| Crystal | Case | Method | Remark | Electric quadrupole coupling constant C_Q of the ²H nucleus [MHz] | Asymmetry parameter of the nuclear quadrupole interaction |
|---|---|---|---|---|---|
| amorphous In-Ga oxide (In:Ga = 1:5) | H atom (neighbours Ga at 1.59 Å (which has 3 O); nearest O at 2.59 and 2.69 Å) at an O vacancy holding one H (charge +1; as H on metal; the missing O was bonded to 4 Ga; nearest metals Ga at 1.9 Å, Ga at 2.2 Å, Ga at 2.3 Å, Ga at 2.5 Å and Ga at 3.3 Å) | HSE06 on r2SCAN geometries | such values missed their lab check, which had only other elements; a learned potential made the glass | 0.073 | 0.10 |